First-principles data

MnPbSb2O8 (space group Cmmm, no. 65) by rMS-RPBEl (remark: doubtful: it includes the strain energy of another functional's geometry) => formation energy -1.16 eV/atom
Fe2Co3Pt2Ni (space group Amm2, no. 38) by r2SCAN meta-GGA (remark: doubtful: it includes the strain energy of another functional's geometry) => formation energy -0.14 eV/atom
RbAsH4 (space group C2, no. 5) by DFT-LDA (remark: doubtful: it includes the strain energy of another functional's geometry) => formation energy -0.05 eV/atom
SrVF6 (space group Fm-3m, no. 225) by DFT (PBEsol) => formation energy -3.28 eV/atom